HCl adsorbed on clean Si(100)-p(2×2) with tilted dimers, 1.7 molecules nm⁻², surface area of 1.18 nm² per cell
functional: r²SCAN+rVV10
remark: from a provisional projection
mean H-Si ICOHP (added H bonded to 1 Si): -6.12 eV
mean H-Si bond order ICOBI (added H bonded to 1 Si): 0.94